{"formula": "TaAu3Te4", "sg": "P-43m, No. 215", "xc": "r2SCAN+rVV10", "volume per atom [Å3/atom]": 30}